At the HSE06+rVV10 on r2SCAN+rVV10 geometries level, lone nickel atom on a free-standing one-layer 1H-MoS2 membrane with a top-side S vacancy dimer (adsorbed state reached from the upper face, periodic substrate layer of 79 atoms) shows a HOMO level, with the atom-side vacuum level as zero of -6.22 eV and a lowest unoccupied level relative to vacuum on the atom side of -4.69 eV.